Formula & Space group & Case & Method & Remark & Result \\
\hline
Ta5Si3 & Fmmm & Al substituting for Si (10-fold site), 1 in 12 & r2SCAN+SOC & - & density of states within about 0.4 eV of the Fermi level 0.311 states/eV per atom \\
W2Mo2GeSi7 & Cm & neutral Si vacancy (next to 2 Mo, 5 Si and 3 W), 36-atom cell & DFT-r2SCAN & - & mean outward shift of the defect site's first shell of neighbours -0.035 Å; largest shift of a host atom 0.157 Å \\
AgAuMgSr & R3m & substitutional lanthanum on the strontium site (LaSr), on 1 of 13 sublattice sites & DFT-PBEsol & - & density of states within about 0.4 eV of the Fermi level 0.453 states/eV per atom \\
Ag$_{2}$H$_{2}$F$_{5}$(010) surface & Immm & film thickness 4.8 Å & HSE03 & doubtful: it includes the strain energy of another functional's geometry & surface energy 0.08 J/m² \\
CoAs$_{2}$O$_{6}$ & P$\bar{3}$1m & - & DFT-r2SCAN & not the ground state & calculated band gap 1.74 eV \\
GaCu$_{2}$PdSc$_{4}$ & R$\bar{3}$m & neutral copper-on-palladium antisite (CuPd), 32-atom supercell, referenced to the pure elements & PET-OMAD-S (machine-learned potential) & - & formation energy 1.34 eV \\
SnCdRb$_{2}$Te$_{4}$(100) surface & I$\bar{4}$2m & film thickness 13.1 Å & DFT-HSE06 & - & mean distance to the nearest neighbour 3.022 Å; distance between the film's outermost nuclei 12.02 Å; shortest distance between two atoms 2.756 Å \\
In$_{4}$AgLa$_{5}$(110) surface & P4/mmm & film thickness 7.8 Å & r2SCAN+SOC & doubtful: it includes the strain energy of another functional's geometry & surface energy 0.82 J/m² \\
LuLa$_{7}$Si$_{8}$O$_{28}$ & P1 & - & DFT-r2SCAN & - & mean distance from La to its 7 nearest neighbours 2.500 Å \\
Cd$_{2}$MgSTe$_{2}$ & P3m1 & - & WC & doubtful: it includes the strain energy of another functional's geometry & formation energy -0.57 eV per atom \\
Al$_{5}$GaN$_{6}$ & P3m1 & neutral nitrogen monovacancy (VN) (site 6 of 6), 48-atom supercell, referenced to the pure elements & AM05 & doubtful: it includes the strain energy of another functional's geometry & formation energy 5.91 eV \\
Si & P21/m & (010) surface, 9.6 Å film, hydrogen-capped & DFT-r2SCAN & doubtful: the cell isn't fully relaxed & surface energy relative to the bulk and H2 molecules 0.099 J/m² \\
CuNiIrS4 & Imma & Co substituting for Ni, 1 in 4 & DFT-HSE06 & doubtful: it includes the strain energy of another functional's geometry & substitution energy -0.25 eV \\
Y$_{3}$Sb$_{2}$S(10$\bar{1}$0) surface & P$\bar{3}$m1 & film thickness 3.6 Å & HSE03 & - & work function 4.18 eV \\
SnHfS$_{2}$Te$_{2}$ & P3m1 & neutral tellurium monovacancy (VTe) (site 2 of 4), 36-atom supercell & optB88-vdW & - & density of states within about 0.4 eV of the Fermi level 0.403 states/eV per atom \\
CsCl-type InRh & Pm$\bar{3}$m & substitutional cadmium on the indium site (CdIn), on 1 of 16 sublattice sites & vdW-DF-cx & doubtful: it includes the strain energy of another functional's geometry & substitution energy 0.19 eV \\